an O vacancy near the interface of amorphous HfO2 on amorphous In2O3, 2.0 Å into the amorphous HfO2 from interface 1, total charge 0, reaction: the O vacancy + H2 → 2 H on its cations
functional: HISS
remark: one path at one site in one model; the H2 is bound to the site; more than one step, with one saddle converged; not checked against measurements
transition-state energy, ETS, with the bare neutral site and H2 in the gas phase as the energy zero: 1.28 eV

gas-phase dissociative electron attachment e⁻ + TaCl4(OEt) → TaCl3(OEt)⁻ + Cl
functional: B2GP-PLYP-D3(BJ)//ωB97X-D3(BJ)
remark: not checked against measurements
thermochemical threshold Eth(0 K): 2.54 eV

Si(111):H (1 H per top Si), etch step (*Si)3Si(NH2) + HCl(g) → (*Si)2SiCl(NH2) + *SiH (HCl breaking the Si-Si back bond), cell area 1.15 nm²
functional: transition-state theory on HSE06-D3(BJ)//r²SCAN+rVV10
remark: r2SCAN+rVV10 missed its lab check on barriers; a lower path may exist
log10 of the elementary-step rate per free surface site in s⁻¹ from the gas at p = 1 Torr and T = 25 °C: -20.9
log10 of the elementary-step rate per free surface site in s⁻¹ from the gas at p = 1 Torr and T = 250 °C: -10.9
log10 of the elementary-step rate per free surface site in s⁻¹ from the gas at p = 1 Torr and T = 600 °C: -5.5
log10 k (k in s⁻¹, reaction from the adsorbed state, 25 °C): -16.6
log10 k (k in s⁻¹, reaction from the adsorbed state, 250 °C): -4.1
log10 k (k in s⁻¹, reaction from the adsorbed state, 600 °C): 2.6

gaseous GeH3(iPr), name: isopropylgermane
functional: ωB97X-D3(BJ)
center-to-ligand Ge-H separation: 1.542 Å
center-to-ligand Ge-C separation: 1.959 Å
smallest C–Ge–H bond angle: 109 degrees
largest C–Ge–H bond angle: 111 degrees
H–Ge–H valence angle: 109 degrees

gas-phase dissociative ionization e⁻ + SiMe3(NC4H8) → SiMe2(NC4H8)⁺ + CH3 + 2 e⁻, ligand: pyrrolidino
functional: PBE0-D3(BJ)//ωB97X-D3(BJ)
remark: not checked against measurements
thermochemical threshold Eth(0 K): 9.05 eV

m-HfO2(-111) surface with mixed hydroxylation, 2.3 bridging and 2.3 terminal OH per nm², reaction O-H* + Si(nPr)Cl3 → O-Si(nPr)Cl2* + HCl (first ligand exchange), 1.31 nm² supercell
functional: r²SCAN+rVV10
remark: not checked against measurements; that state lies past the path's highest saddle
E_ads before reaction (negative = bound): -1.41 eV

gas-phase ion-pair formation e⁻ + Ru(dmae) → Ru⁻ + dmae⁺ (rearranged) + e⁻, dmae: 2-dimethylaminoethoxo
functional: ωB97M-V//ωB97X-D3(BJ)
remark: not checked against measurements; a ground state's spin is unsure; an atom's spin-orbit lowering may be too small
thermochemical threshold Eth(0 K): 7.29 eV

Σ5 (310)[001] symmetric tilt coincidence-site-lattice boundary in CsCl-type NiAl with Ag occupying the Al site, A = 0.78 nm² per solute
functional: PBEsol
remark: not checked against measurements
energy change on moving the solute from a substitutional site in bulk NiAl to the most stable segregation site: -0.66 eV